Q: What does vdW-DF-cx give for TaWSi2C4 (P3m1) (remark: doubtful: it includes the strain energy of another functional's geometry)?
A: The formation energy per atom is 0.10 eV atom⁻¹.

Q: What does r²SCAN give for Cs2AgAuTiS4 (C222)?
A: The cell parameter a is 5.942 Å, the unit cell dimension b is 13.90 Å, the length of lattice vector c is 6.075 Å, the ρ is 4.941 g cm⁻³, the mean nearest-neighbor separation is 2.623 Å and the shortest Ag–X distance (X in the first shell) is 2.565 Å.

Q: What does evGW0@r2SCAN give for the cadmium zinc telluride Cd3ZnTe4 (P-4m2)?
A: The calculated VBM–CBM gap is 1.82 eV.

Task: estimate the HSEsol result for TaAuCuZn (F-43m).
Answer: minimum optical phonon frequency ω_min at the Γ point (imaginary modes negative) 125.2 cm⁻¹

Q: What does HSE give for the manganese cobalt copper nitride MnCo2CuN (P4/mmm)?
A: The density of states N(E) averaged over approximately E_F ± 0.2 eV is 0.172 states/eV per atom, the spin polarisation near the Fermi level is -50.35 % and the maximum site-projected spin moment is 3.605 Bohr magnetons.

Task: estimate the PET-MAD-S 1.6 (machine-learned potential) result for CaSr3N2F2 (R-3m).
Answer: formation energy per atom -2.13 eV atom⁻¹

Q: What does r²SCAN give for the lithium magnesium mercury antimonide LiMgHgSb (F-43m)?
A: The m_h* (harmonic average over directions) is 0.105 m₀.

Q: What does PBE0 give for Be3Cd2S2Te3 (R3m)?
A: The calculated VBM–CBM gap is 1.64 eV.